When the intermediate in the aqueous cleavage of the Si-N bond of SiF3-N(SiH3)2 (a cluster model of silicon nitride) by acid hydrolysis with H3O⁺ (no further explicit waters, etchant at 1 mol/L, associative path; at this point: adduct) is calculated with ωB97M-V/SMD//B3LYP-D4, the WBI(Si–N_leaving) is 0.53, the IAO-derived charge of the silicon center is 2.04 e, the leaving N atom charge (IAO) is -1.09 e and the Wiberg bond order (WBO) of the new silicon–oxygen bond is 0.43. We ran ωB97M-V/SMD//B3LYP-D4 on the first transition state in the aqueous cleavage of the Si-N bond of Si(NH2)(OH)2-NHSiH3 (a cluster model of silicon nitride) by H2PO4⁻ (3 further explicit waters, etchant at 1 mol/L, associative path; at this point: Si-O forms) and found that its WBI(Si–N_leaving) is 0.82, its IAO-derived charge of the silicon center is 1.85 e, its leaving N atom charge (IAO) is -1.18 e and its forming-bond Si–O Wiberg index is 0.17. When the fourth transition state in the aqueous cleavage of the Si-N bond of SiF2-NH in the ring SiF2NH(SiH2NH) (a cluster model of silicon nitride) by H3PO4 (3 further explicit waters, etchant at 1 mol/L, associative path; at this point: Si-O forms) is calculated with ωB97M-V/SMD//B3LYP-D4, the WBI(Si–N_leaving) is 0.41, the IAO-derived charge of the silicon center is 1.93 e, the leaving N atom charge (IAO) is -0.96 e and the forming-bond Si–O Wiberg index is 0.07. When the third transition state in the aqueous cleavage of the Si-N bond of Si(NHSiH3)2(NH2)-NH2 (a cluster model of silicon nitride) by two HF (3 further explicit waters, etchant at 1 mol/L, its parts already together, associative path; at this point: Si-N breaks) is calculated with ωB97M-V/SMD//B3LYP-D4, the WBI(Si–N_leaving) is 0.06, the IAO-derived charge of the silicon center is 1.88 e and the leaving N atom charge (IAO) is -0.86 e. We ran ωB97M-V/SMD//B3LYP-D4 on the second intermediate for Si-N bond breaking in silicon nitride wet etching (cluster model Si(NH2)(OH)2-N(SiH3)2, aqueous, H2O attack assisted by NH3) (3 further explicit waters, etchant at 1 mol/L, associative path; at this point: adduct) and found that its WBI(Si–N_leaving) is 0.66, its IAO-derived charge of the silicon center is 1.80 e and its leaving N atom charge (IAO) is -1.34 e. We ran ωB97M-V/SMD//B3LYP-D4 on IM2 along the aqueous-phase pathway for Si–N bond breaking by the OH⁻ anion in the SiF3-N(SiH3)2 cluster model of silicon nitride (6 further explicit waters, etchant at 1 mol/L, associative path; at this point: adduct) and found that its WBI(Si–N_leaving) is 0.58, its IAO-derived charge of the silicon center is 1.89 e and its leaving N atom charge (IAO) is -1.33 e. When the second transition state in the aqueous cleavage of the Si-N bond of Si(OSi(OH)3)(OH)2-NHSiH3 (a cluster model of nitride with silica on it) by H2PO4⁻ (3 further explicit waters, etchant at 1 mol/L, associative path; at this point: Si-N breaks) is calculated with ωB97M-V/SMD//B3LYP-D4, the WBI(Si–N_leaving) is 0.17, the IAO-derived charge of the silicon center is 1.90 e and the leaving N atom charge (IAO) is -0.98 e. When the first transition state in the aqueous cleavage of the Si-N bond of SiH(OH)2-NHSiH3 (a cluster model of silicon nitride) by two HF (3 further explicit waters, etchant at 1 mol/L, its parts already together, associative path; at this point: Si-F forms) is calculated with ωB97M-V/SMD//B3LYP-D4, the WBI(Si–N_leaving) is 0.54, the IAO-derived charge of the silicon center is 1.62 e, the leaving N atom charge (IAO) is -0.96 e and the forming-bond Si–F Wiberg index is 0.12.